r2SCAN+rVV10 run on amorphous HfO2 with 6.7 OH/nm², PH3 adsorbed, 1.19 nm² cell (remark: one patch of a glass that a learned potential made) finished: d(P_ads–Hf_surf), shortest = 2.98 angstrom, net charge of the adsorbed molecule by Bader charge analysis = 0.05 e